DFT results

tetragonal Ta3B2 in P4/mbm, no. 127, silver dopant on a tantalum site (6-fold site), 1/24 substitution
functional: DFT (PBEsol)
density of states within about 0.4 eV of the Fermi energy: 0.318 states/eV per atom